- monoclinic Ag2Ba3In4 (#12): r2SCAN cell volume per atom 32.4 Å³/atom
- SrCu2Al2 (I4/mmm): r2SCAN Cu quadrupolar coupling magnitude 2.26 MHz, Cu NQR frequency ν_NQR (highest line) 1.13 MHz, electric field gradient Vzz at Al -0.57 ×10²¹ V/m², asymmetry parameter η of the Al EFG tensor 0.00, Al quadrupolar coupling magnitude 2.00 MHz, Al NQR frequency ν_NQR (highest line) 0.601 MHz